Simulation summary

We ran r²SCAN on HfZnAl [No. 65] and found that its K0 is 113 GPa.
When ScSe2S [Cmcm] is calculated with r2SCAN+D4, the K0 is 60 GPa.
We ran r2SCAN+rVV10 on Sr3Si2As4 [No. 15] and found that its K0 is 48 GPa.
We ran r2SCAN+rVV10 on ullmannite-type NiSbSe and found that its K0 is 101 GPa.
When ScPtP [Pnma] is calculated with r²SCAN, the K0 is 154 GPa.
We ran r2SCAN+rVV10 on Ca2MgCu2 [No. 127] and found that its K0 is 43 GPa.
When Na9ScMo6O24 [No. 148] is calculated with r²SCAN, the K0 is 32 GPa.
When orthorhombic yttrium tungstate is calculated with r2SCAN+U, the K0 is 35 GPa.